Calculated properties

formula & space group & expt. & functional & remark & result \\
\hline
Sc₂Ir₃ZnSi₄ & P4̄m2, No. 115 & - & r2SCAN meta-GGA & - & heat of formation -0.84 eV atom⁻¹ \\
Ba₃In₂(PO₄)₄ & P2₁/c, No. 14 & - & r2SCAN meta-GGA & - & elastic constant C46 -0.6 GPa \\
Zn(N₃)₂ & C2, No. 5 & - & r2SCAN + spin-orbit coupling & - & spin-splitting energy ΔE (VB) 0.00 meV; CB spin splitting 0.00 meV \\
V5MoGe2 & P-4m2 & - & r2SCAN meta-GGA & - & unscreened free-electron (Drude) plasma energy 2.86 eV; minimum principal-axis bare plasma energy ħω_p,min 2.54 eV; energy of the lowest plasmon mode 21.72 eV; solar absorptance at zero transmittance 38 %; daylight transmittance of a 10 nm film 13 %; hyperbolic bandwidth 0.00 eV \\
C4H8Br2CdN8 & P21/c & - & r2SCAN+rVV10 & - & Cd 4d orbital occupancy per atom 10; occupied Cd 4d band center relative to the valence band maximum -6.85 eV; C 2p orbital occupancy per atom 2.0; occupied C 2p band center relative to the valence band maximum -5.66 eV; N 2p orbital occupancy per atom 4.0; occupied N 2p band center relative to the valence band maximum -4.54 eV \\
Sc₃GaS & Pnma, No. 62 & - & r2SCAN meta-GGA & - & D(EF) 0.51 per eV per atom \\
RbKZrBr₆ & P3̄1c, No. 163 & - & r2SCAN+rVV10 shifted to the HSE06 gap & - & static index of refraction (electronic only) 1.79; ε∞ 3.19; optical constant n at 589 nm 1.85; long-wavelength Δn 0.002; refractive-index anisotropy at 589 nm 0.008; Abbe number Vd 17 \\
TbZn₂PN₄ & I4̄2m, No. 121 & - & HSE06 hybrid DFT & 4f levels left out & computed minimum direct energy gap 4.11 eV \\
Hf₂TiN₂ & Pnma, No. 62 & - & HSE06 hybrid DFT & - & computed VBM–CBM gap 0.00 eV \\
CsCuS₆ & P1̄, No. 2 & band gap 2.2 eV & HSE06 hybrid DFT & - & computed minimum direct energy gap 2.03 eV; computed E_gap with SO coupling 1.85 eV \\
La₃Ag₂Ga₄ & C2/m, No. 12 & - & r2SCAN meta-GGA & - & shear modulus of elasticity 36.3 GPa; E 91.8 GPa; Poisson ratio 0.27; calculated density 7.07 g/cm^3; modulus of hydrostatic compression 62.2 GPa; universal elastic anisotropy (AU) 0.57 \\
Ca₂Zn₇In & P4̄m2, No. 115 & - & r2SCAN meta-GGA & metallic, and in good metals electrons carry most of the heat & bulk-to-shear modulus ratio 2.68; longitudinal wave velocity 4.03 km/s; transverse acoustic velocity 2.01 km/s; average acoustic velocity 2.26 km/s; Debye temperature (ΘD) 250 K; theoretical minimum κL 0.62 W/mK \\
TaWTeSe₃ & Pm, No. 6 & - & r2SCAN+rVV10 & - & magnitude of the W spin magnetic moment with spin-orbit coupling 0.17 Bohr magnetons \\
BiCu3Mn4O12 & Im-3 & - & r2SCAN+U & - & magnitude of the Cu spin magnetic moment with spin-orbit coupling 0.67 Bohr magnetons; magnitude of the Mn spin magnetic moment with spin-orbit coupling 2.90 Bohr magnetons; total spin moment (SOC included) 10.00 μB per formula unit \\
Sr₂Ni₄GeP₃ & P4̄m2, No. 115 & - & r2SCAN meta-GGA & - & elastic constant C11 187 GPa; elastic constant C12 60.1 GPa; elastic constant C13 80.0 GPa; elastic constant C33 164 GPa; elastic constant C44 80.7 GPa; elastic constant C66 47.4 GPa \\
Cs₂WBrF₆ & C2/m, No. 12 & - & r2SCAN+U shifted to the HSE06 gap & - & static index of refraction (electronic only) 1.61; ε∞ 2.61; optical constant n at 589 nm 1.68; long-wavelength Δn 0.029; refractive-index anisotropy at 589 nm 0.043; photon energy at which the direct absorption coefficient reaches 1 μm⁻¹ 2.26 eV \\
Tl₂RuCl₂F₄ & P1̄, No. 2 & - & r2SCAN meta-GGA & - & energy above the hull (EAH) 4 meV per atom; cohesive energy Ec 3.56 eV atom⁻¹; calculated density 5.46 g/cm^3; formation energy per atom including spin-orbit coupling -1.672 eV atom⁻¹ \\
C₃₂H₂₆Mn₂N₄O₁₀ & P1̄, No. 2 & - & HSE06 hybrid DFT & - & computed minimum direct energy gap 2.64 eV \\
FeRh5Ir6 & Immm & - & r2SCAN meta-GGA & - & total magnetic moment per atom 0.00 μB/atom \\
Ba₂EuNbO₆ & C2/c, No. 15 & - & r2SCAN meta-GGA & - & magnitude of e²qQ/h at the Nb site 2.86 MHz; highest-frequency Nb NQR line 0.452 MHz \\
Rb₂CdSnTe₄ & I4̄2m, No. 121 & - & r2SCAN+rVV10 & - & bulk-to-shear modulus ratio 1.64; longitudinal wave velocity 2.63 km/s; transverse acoustic velocity 1.53 km/s; average acoustic velocity 1.69 km/s; Debye temperature (ΘD) 153 K; theoretical minimum κL 0.29 W/mK \\
Zr2V3Mo & R-3m & - & r2SCAN meta-GGA & - & average vanadium spin moment with its induced spin polarisation included 0.74 Bohr magnetons \\
CaSn₂Se₃ & P3̄m1, No. 164 & - & r2SCAN+rVV10 shifted to the HSE06 gap & - & static index of refraction (electronic only) 3.59; ε∞ 12.9; optical constant n at 589 nm 4.60; long-wavelength Δn 0.048; refractive-index anisotropy at 589 nm 0.669; photon energy at which the direct absorption coefficient reaches 1 μm⁻¹ 1.22 eV \\
Ti2V3Ni & R-3m & - & r2SCAN meta-GGA & - & bulk resistivity times mean free path along the axis where the product is largest 17.5 ×10⁻¹⁶ Ω m² \\